First-principles data

compound	symmetry	case	method	remark	result
MgRh2CuB	P4/mmm	-	SevenNet-l3i5 (machine-learned potential)	-	VRH shear modulus G 52.40 GPa; isotropic Young's modulus in the Voigt–Reuss–Hill (VRH) scheme 142.0 GPa; elastic tensor component C11 302.2 GPa; elastic tensor component C12 126.5 GPa; elastic tensor component C13 81.10 GPa; elastic tensor component C33 293.6 GPa
PdTeSe	P21/c	-	DFT-LDA	doubtful: this method may have relaxed the cell to another structure than the given one	DOS within ~0.4 eV of E_F 0.544 states/eV per atom
MgSr5	P4/mmm, no. 123	at the lattice parameters of Ca5Mg	DFT-LDA	-	DOS within ~0.2 eV of E_F 1.210 states/eV per atom
SeO2 (selenious anhydride)	C2/c, no. 15	-	r²SCAN+D3(BJ)	doubtful: it relaxed to a cell whose proportions differ from the given one's by over 8%	calculated minimum direct band gap 3.748 eV
NiTiZr2Si4	Pm, no. 6	-	DFT-LDA	doubtful: it includes the strain energy of another functional's geometry	enthalpy of formation -0.7 eV atom⁻¹
ZnNiRuSc	Pmmm, no. 47	-	DFT-LDA	-	average volume per atom 13 Å^3/atom
PdRuLa2	Fm-3m, no. 225	-	vdW-DF	-	DOS within ~0.2 eV of E_F 0.614 states/eV per atom; average electron speed at the Fermi level 3.524 10⁵ m/s
BaSrTiSeS3	P21	-	HSE06 hybrid DFT	-	enthalpy of formation -2.0 eV atom⁻¹